Calculations on the reaction [C2H3O2]* + HfCl4 → Cl* + [C2H3O2]HfCl3* at a full inhibitor layer of acetic acid (bound by AcOH → C2H3O2* + ½ H2; 6.7 per nm²) on bare Cu(111) (1.48 nm² cell, gas at 10 Pa) with transition-state theory on r2SCAN+rVV10 (remark: not checked against measurements; the product can fall back, so it assumes a further step that takes 1 s; with estimated vibrations) yield a log10 of the net rate per site in s⁻¹ at 150 °C, ignoring competing reactions of 3.2, a log10 of the net rate per site in s⁻¹ at 250 °C, ignoring competing reactions of 0.4 and a log10 of the net rate per site in s⁻¹ at 350 °C, ignoring competing reactions of -1.6.
With optB88-vdW//rev-vdW-DF2, we obtain for the reaction TiCpCl3* + SiH3* → TiCpCl2* + SiH3Cl* on Si-terminated C54-TiSi2(111) (remark: the same calculation in rev-vdW-DF2 missed its lab check; only an estimate, as no saddle converged) a reaction barrier referenced to the separately adsorbed reactants of 0.54 eV.
With HSE06 ΔSCF on r2SCAN+rVV10 geometries, we obtain for a surface Al atom (bonded to 3 N, and to S of the adsorbate; level with the adsorbate-free surface's top heavy atom; Al-N 1.85 to 1.91 Å, Al-adsorbate S 2.39 Å) beside reacted EtSH (split into C2H5S (on Al) and H (on N)) on clean (10-10) surface of AlN (coverage 1.08 per nm²) (remark: its lab check passed, but had no case like this; its calibration, in a metal, may not carry over; other products may be lower) an Al 2p3/2 binding energy (referenced to the vacuum level of the adsorbate-free surface, calibrated to one measured line) of 78.37 eV.
Calculations on the Σ29 (423)[11-2] symmetric tilt grain boundary in fcc Al with PBEsol + Landauer transport (remark: the same calculation in r2SCAN missed its lab check) yield an area-normalized resistance of 0.363 fΩ m², a ⟨R⟩, average electron reflection probability of 34.9 % and a Landauer conductance divided by cross-sectional area of 0.9603 ×10¹⁵ S/m².